First-principles data

formula; method; remark; result
Nd (0001) contact to monoclinic ZrO2 (110); r2SCAN+rVV10 with HSE06 band edges; "this method failed a lab check: a barrier's change between two metals on one substrate; 4f levels left out"; "barrier height ΦBn 0.620 eV; barrier height ΦBp 4.58 eV"
Ni2Si (001) on a KBrO3 (11-20) substrate; r2SCAN+rVV10; this method failed a lab check: work of separation; work per unit area to separate the interface into two free surfaces 1.62 J/m2